Simulation summary

Within MACE-MPA-0 (machine-learned potential), Zr2TaWSi2 (Pmn2_1) is found to have an elastic Debye temperature of 427.0 K. Neutral Sc on the Al site (6-fold site) in Sc3NiAl5 (P31m) (27-atom simulation cell) was studied in HSE06, where its density of states within about 0.4 eV of the Fermi level equals 0.321 states/eV per atom. Within HSE12s, a (11-20) slab of Nb3TiC2Ge2 (P3m1) (7.9 Å slab) is found to have a density of states within about 0.2 eV of the Fermi level of 0.412 states/eV per atom. Within GGA-PBEsol, the (010) surface of CaMg2Cu2 (C2/m) (8.1 Å film) is found to have a work function of 3.52 eV. AuCu4 (Immm) was studied in r²SCAN, where its volume equals 12.8 Å³/atom. Within r2SCAN+rVV10, Ni incorporated on the Al sublattice in Sr3Al2As4 (C2/c) (1 out of 8) is found to have a net spin moment of the cell of 1 μB and a largest spin moment on one atom of 0.863 μB. Within PET-MAD-S 1.6 (machine-learned potential), a neutral Mo-on-Ga antisite in Mo6PtGa (Pm-3) (32-atom cell, from the pure elements) is found to have a defect formation energy of 1.78 eV. Within vdW-DF-C09, a neutral Ag-site vacancy in AgZn2GaO4 (I-42m) (32-atom simulation cell) is found to have a calculated widest gap near the Fermi level of 0.622 eV and a calculated gap between filled and empty levels of 0.000 eV. A (001) slab of NbNi4P2 (P4_2/mnm) (7.0 Å slab) was studied in r²SCAN, where its work function equals 4.73 eV. Within optB86b-vdW, Pb3SSeTe (C2/m) (remark: doubtful: it includes the strain energy of another functional's geometry) is found to have an energy of formation of -0.54 eV/atom. Within MS-B86bl, substitutional Ge in hcp Al (P6_3/mmc) (with 2.08% germanium) is found to have a density of states within about 0.4 eV of the Fermi level of 0.428 states/eV per atom. Cl incorporated on the S sublattice in Pt2SSe (P-4m2) (1 out of 8) was studied in vdW-DF-cx, where its calculated gap between filled and empty levels equals 0.000 eV. Within EV93, a (010) slab of Ba2PdPH (P2_1/m) (4.4 Å slab) is found to have an ionization energy of 2.44 eV. The (100) surface of Ni3Sn2Sb (Cmcm) (17.7 Å film) was studied in r²SCAN, where its surface energy equals 1.34 J/m2. A (11-20) slab of Zn4S3Te (R3m) (7.8 Å slab) was studied in HSE06, where its surface energy equals 0.28 J/m2. Within r²SCAN, the (010) surface of SrRhBi (P21/m) (9.0 Å film) is found to have a surface energy of 0.90 J/m2.